Calculated properties

Formula	Symmetry	Method	Length of lattice vector a [Å]	Unit-cell edge length c [Å]	ρ [g cm⁻³]	avg. NN distance r_NN [Å]	measured
trigonal Al2CNTi4	P-3m1	GGA-PBEsol	3.005	13.56	4.250	2.264	Ti2AlC0.5N0.5 (alloy, hexagonal, P63/mmc): density 4.2 g/cm³ (polycrystal, experimental density)